tetragonal Rh3Ir2Cu [No. 123] was studied in DFT (r2SCAN), where its interband ε2 (3 eV) equals 16 and its interband ε2 (5 eV) equals 4.6.

Within DFT (r2SCAN), orthorhombic Ca3Zn2In2 [No. 65] is found to have an interband ε2 (3 eV) of 7.5 and an interband ε2 (5 eV) of 3.9.